Computed values

SrIr2Ga2B (P4/mmm) was studied in r2SCAN, where its formation enthalpy equals -0.58 eV/atom.